Computed values

PET-OMat-S (machine-learned potential) predicts that a neutral N-site vacancy (site 3 of 4) in Al₅InN₆ (P2/m) (24-atom simulation cell, with respect to the elemental phases) has a formation energy of 3.29 eV. DFT (PBE) gives a neutral O vacancy (next to 2 Ge and 1 Sn) in SnGeO4 (I41md) (36-atom cell, from the pure elements) a formation energy of 3.70 eV.